Calculated properties

[r2SCAN+rVV10//rev-vdW-DF2] reaction H2* → 2 H* on Al/Sc-terminated Al3Sc(111) precovered with 13.8 Al per nm², lateral cell area: 1.16 nm² (remark: the same calculation in rev-vdW-DF2 missed its lab check on clean surfaces' barriers; only an estimate, as no saddle converged): activation barrier from the adsorbed reactant = 0.68 eV, reverse activation barrier from the separately adsorbed products = 0.61 eV, energy of the transition state relative to the gas-phase reactant = 0.65 eV
[r2SCAN-D4//ωB97X-D3(BJ)] Zr(NH₂)⁻ formation by electron attachment to gas-phase ZrF(NH₂) with loss of a neutral fluorine atom (remark: not checked against measurements; a ground state's spin is unsure): thermochemical threshold energy at 0 K = 6.29 eV